Calculated properties

HSE06 gives Zr$_{\mathrm{Hf}}$-Sc$_{\mathrm{Hf}}$ in monoclinic HfO$_2$ (q = +1, S = 1, approximate C1 symmetry) a sum of Hf atomic spin populations of -0.05 electrons, a sum of O atomic spin populations of 2.07 electrons, a sum of Sc atomic spin populations of -0.01 electrons and a sum of Zr atomic spin populations of 0.00 electrons.
DD-PBE0 on HSE06 geometries predicts that Y$_{\mathrm{Hf}}$-N$_{\mathrm{O}}$ in ordered Hf$_{0.5}$Zr$_{0.5}$O$_2$ (Pc) (ferroelectric orthorhombic phase with alternating (001) planes of Hf and Zr, q = +3, S = 1/2, at the O site neighboring 2 Hf and 1 Zr at 2.11 Å on average, near-C1 symmetry) has a sum of Hf atomic spin populations of 0.01 electrons, a sum of N atomic spin populations of 0.54 electrons, a sum of O atomic spin populations of 0.42 electrons, a sum of Y atomic spin populations of 0.02 electrons and a sum of Zr atomic spin populations of 0.02 electrons.